Simulation summary

crystal; space group; system; theory; result; expt.
LiTiTa3N5; Pmm2, orthorhombic; -; r2SCAN; "D_calc 11.09 g/cc; decomposition energy ΔEd (compound minus competing phases) 57 meV atom⁻¹; cohesive energy 6.86 eV/atom; DOS at EF 0.24 per eV per atom"; -
TmV31C31H; Cm, monoclinic; -; r2SCAN; E_form -0.52 eV/atom; -
SiO2; C2/m, monoclinic; -; DD-r2SCANH; computed energy band gap 10.10 eV; SiO2 (phase not stated): band gap = 9.0 eV (indirect)
MgPtMoO6; P312; -; r2SCAN; "D_calc 6.82 g/cc; decomposition energy ΔEd (compound minus competing phases) 142 meV atom⁻¹; cohesive energy 5.07 eV/atom"; -
ullmannite-type BiIrSe; -; -; r2SCAN+rVV10; computed energy band gap 0.83 eV; -
CdBe3Te4; P-43m, cubic; -; r2SCAN; bulk modulus 53 GPa; -
LaNiSnH2; P63/mmc; (10-12) surface, no spin; r2SCAN; work function 3.71 eV; -
MnFe3Pt5; Cm, monoclinic; -; r2SCAN; magnetization M 1.67 μB/atom; -
Ba2Sc8Ni7Sb8S2; P-4m2, tetragonal; -; r2SCAN; magnetization M 0.00 μB/atom; -
La12Nb4O27Se; P1, triclinic; -; r2SCAN; volume 15.6 Å³ per atom; -
AcSn3; R-3m; -; r2SCAN; "D_calc 8.11 g/cc; cohesive energy 3.83 eV/atom; DOS at EF 0.494 per eV per atom"; -
Lu2Si2O7; P41212, tetragonal; -; HSE06; E_form -3.33 eV/atom; -